At the ωB97M-V/SMD//B3LYP-D4 level, the H$_{3}$PO$_{4}$-induced splitting of the Si–N bond in a water-solvated silicon nitride cluster (SiF$_{3}$-NHSiH$_{3}$) (3 additional explicit water molecules, 1 M etchant, associative mechanism) (remark: this method missed its lab check; ωB97M-V's Si-N barriers are far below those from measured etch rates) shows a Gibbs energy of activation at 25 °C taken as the largest increase from the reactants or any preceding minimum of 43.8 kJ/mol and a per-bond log10 TST rate (rate in s⁻¹) for 1 M etchant at T = 25 °C of 5.1.